crystal  symmetry  system  method  remark  result
surface of dried amorphous SiO₂, with exposed Si atoms under strain and 1.4 free OH per square nanometre  -  C atom (bonded to H and 2 C; one of 4 alike) of intact adsorbed benzotriazole, adsorbed at a surface density of 0.69 × 10¹⁴ per cm²  PBEsol ΔSCF on r2SCAN+rVV10 geometries  not checked against measurements; one small patch, and a learned potential made the glass; the surface is metastable, as it has a lower form  core-level C 1s binding-energy shift (relative to C bonded to H and 2 C in gaseous benzotriazole, a mean over 4 such atoms) 0.71 eV
monoclinic HfO₂  #14  Si_Hf–Sn_Hf complex, charge +1, spin 1/2, about C1 symmetry, nucleus: Hf with 7 O at 2.02 to 2.31 Å, 2.14 Å from the atom with the most spin  DD-PBE0 on HSE06 geometries  -  local spin population from Voronoi analysis -0.005 electrons